DFT results

ordered NiGe0.5Si0.5 (Pmn21, No. 31) | SevenNet-0 (machine-learned potential) | bulk elastic modulus: 149 GPa
MoSiO4 (Cmmm, No. 65) | MACE-MPA-0 (machine-learned potential) | bulk elastic modulus: 228 GPa
YScAlN3 (C2/c, No. 15) | PBE | bulk elastic modulus: 180 GPa
RhCuF8 (Imm2, No. 44) | SevenNet-l3i5 (machine-learned potential) (remark: doubtful: the cell is unstable against strain in DFT) | bulk elastic modulus: 14 GPa
ordered In0.75Ga0.25Sb0.25P0.75 (Amm2, No. 38) | MACE-MPA-0 (machine-learned potential) | bulk elastic modulus: 62 GPa
ordered Sn0.5Si0.5O2 (P21, No. 4) | MACE-MPA-0 (machine-learned potential) | bulk elastic modulus: 32 GPa
ordered Cs0.5Rb1.5Se3 (Cm, No. 8) | MACE-MPA-0 (machine-learned potential) (remark: doubtful: it relaxed to a cell whose proportions differ from the given one's by over 8%) | bulk elastic modulus: 13 GPa
MoCrO5S (Pm, No. 6) | PET-OMat-S+D3(BJ) (machine-learned potential) | bulk elastic modulus: 19 GPa
In6As5Sb (P3m1, No. 156) | PBEsol | bulk elastic modulus: 52 GPa
Sn5Ge3Si2 (R3m) | PET-OMat-S (machine-learned potential) | bulk elastic modulus: 46 GPa
ordered LiMg0.5Hg0.5 (P4/mmm, No. 123) | r2SCAN | bulk elastic modulus: 33 GPa
SnSi5Ge3C3 (Cm, No. 8) | PET-OMat-S (machine-learned potential) | bulk elastic modulus: 105 GPa